NiCo2 (Fd-3m) by MACE-MPA-0 (machine-learned potential) => E_f 0.24 eV atom⁻¹